Simulation summary

formula & case & method & remark & result \\
\hline
Ga-Zn-O in the amorphous phase (Ga:Zn at. ratio 5:1) & O atom (of a hydroxyl; neighbours Ga at 1.96 Å (which has 5 O), Ga at 1.97 Å (5 O); H at 1.005 Å; 1.01 Å from the defect) at interstitial H (charge +1; as a hydroxyl; nearest metals Ga at 2.3 Å, Ga at 2.4 Å, Ga at 2.5 Å, Ga at 2.6 Å and Ga at 3.4 Å), broadened by 1 eV, energy scale aligned to the experimental peak of ZnO & LAK with a full core hole on r2SCAN geometries & not checked against measurements; a learned potential made the glass; includes a lasting rearrangement of the glass & peak cross-section of the O K-edge absorption (1st of 4 peaks) 1.10 Mb; peak cross-section of the O K-edge absorption (2nd of 4 peaks) 1.07 Mb; peak cross-section of the O K-edge absorption (3rd of 4 peaks) 1.04 Mb; peak cross-section of the O K-edge absorption (4th of 4 peaks) 0.60 Mb \\
uncovered Cu(111) substrate & one impact of a neutral 50 eV Ar atom, 55° off normal, 0 K slab, initial line of flight 1.03 and 1.82 Å from two outermost-layer Cu atoms & r2SCAN molecular dynamics & not checked against measurements; one trajectory, not a mean & number of the slab's bonds left broken 0.00 \\